r2SCAN+rVV10 run on H-covered 4H-SiC(0001) surface with steps one bilayer high, reaction CH3(g) + H* → CH4(g) (abstraction by a radical) at a surface C atom at a step's edge, surface supercell of 2.62 nm² finished: ZPE contribution to the surface reaction barrier Ea, referenced to the adsorbed reactant = -0.05 eV, change in the transition-state energy on including ZPE, versus separated reactants = -0.01 eV, change in the pre-reaction adsorption energy on including ZPE = 0.04 eV, ZPE(separated products) − ZPE(separated reactants) = 0.10 eV